Computed values

PtRuTa₂ (I4/mmm, #139), 99Ru nuclear gamma resonance (NGR) spectrum by r2SCAN meta-GGA => isomer shift at Ru nuclei with respect to a metallic Ru absorber -0.07 mm/s, e²qQ for Ru -0.05 mm/s, Vzz(Ru) -0.63 ×10²¹ V/m², quadrupole asymmetry parameter for ruthenium 0.00